Calculated properties

## all-amorphous HfO2-on-InGaZnO4 stack, model's 8 In atoms bonded to five O in the amorphous InGaZnO4 in a stack
PBEsol on HSE06 geometries results
remark: atoms' shifts narrowly missed their lab check; one small model of the interface
average initial-state In 3d core-level shift relative to the mean binding energy inside the amorphous InGaZnO4: 0.10 eV
min. initial-state In 3d CLS (vs. a-InGaZnO4 interior average): -0.26 eV
highest In 3d core-level BE shift excluding final-state effects, referenced to the mean line inside the amorphous InGaZnO4: 0.30 eV